## Sn₃Ni₂, (0001)-oriented slab, about 12 Å thick, with Ge for the outermost Sn
DFT-PBEsol results
calculated VBM–CBM gap: 0.00 eV

## ordered In₀.₅Al₀.₅N (010) surface [Pna2₁, No. 33], 16.6 Å film
DFT-HSE06 results
calculated VBM–CBM gap: 2.55 eV
lab value: In0.5Al0.5N (alloy, wurtzite, P63mc): optical gap = 2.56 eV (film, sputtered on sapphire, degenerate n-type 10^20-10^21 cm-3, Burstein-Moss shifted)

## Mg₃Ag₂Y₂ [C2/m, No. 12]
DFT-HSE06 results
calculated VBM–CBM gap: 0.00 eV

## Cu₃Ag (110) surface [P4/mmm, No. 123], 5.7 Å film
DFT-HSE06 results
calculated VBM–CBM gap: 0.00 eV

## ordered ZrSe₁.₅Te₀.₅ [Cc, No. 9]
HSE06+D3 results
calculated VBM–CBM gap: 0.56 eV

## Sc₂SbTe (112̄0) surface [P6₃/mmc, No. 194], 6.1 Å film
HSE12s results
calculated VBM–CBM gap: 0.00 eV

## ordered Ge₀.₂₅Si₀.₇₅ (110) surface [I4̄2d, No. 122], 11.6 Å film, hydrogen-capped
TASK results
calculated VBM–CBM gap: 1.50 eV

## CrGeO₄ (110) surface [I4₁md, No. 109], 8.8 Å film
HSE03 results
remark: doubtful
calculated VBM–CBM gap: 0.27 eV

## Zn2GaPN4 [I-4]
DFT-r2SCAN results
calculated VBM–CBM gap: 2.87 eV

## AlZn₂AgSc₄ [R3̄m, No. 166]
DFT-HSE06 results
calculated VBM–CBM gap: 0.00 eV

## Y₈Ca (110) surface [I4/mmm, No. 139], 15.0 Å film
DFT-HSE06 results
calculated VBM–CBM gap: 0.00 eV

## CoCuCr2O8 [C2/m]
DFT-HSE06 results
calculated VBM–CBM gap: 1.06 eV

## PdPtTe₂Se₂ (010) surface [Pc, No. 7], 13.0 Å film
DFT-HSE06 results
calculated VBM–CBM gap: 0.00 eV

## ordered BaSn₀.₅Ge₀.₅ (010) surface [Amm2, No. 38], 10.3 Å film
DFT-HSE06 results
calculated VBM–CBM gap: 0.00 eV

## Al₄Cd₃PtSr₂ [P4̄m2, No. 115]
DFT-PBEsol results
calculated VBM–CBM gap: 0.00 eV

## Co₂SrGeP (100) surface [I4mm, No. 107], 5.7 Å film
PBEsol+DMFT results
calculated VBM–CBM gap: 0.00 eV

## CuRh₄Sc₃ (101̄0) surface [R3̄m, No. 166], 5.1 Å film
DFT-PBEsol results
calculated VBM–CBM gap: 0.00 eV

## La2Y2Hf3 [Amm2]
r²SCAN+SOC results
calculated VBM–CBM gap: 0.00 eV

## CaO3 [Aea2], (100) surface, 11.3 Å film
DFT-r2SCAN results
calculated VBM–CBM gap: 2.73 eV

## Ga₂Ni₂Ir₂FeHf [P4̄m2, No. 115]
BEEF-vdW results
calculated VBM–CBM gap: 0.00 eV

## Tl2HgSnTe4 [I-42m]
DFT-HSE06 results
calculated VBM–CBM gap: 0.76 eV

## IrPt3Ni3 [R-3]
PBEsol+DMFT results
calculated VBM–CBM gap: 0.00 eV

## GaCu₂Ti (110) surface [Fm3̄m, No. 225], 4.2 Å film
DFT-HSE06 results
calculated VBM–CBM gap: 0.00 eV

## AgBaSb, (100)-oriented slab, about 7 Å thick (on the ordered crystal's own axes), with Cu for the outermost Ag
HISS results
calculated VBM–CBM gap: 0.00 eV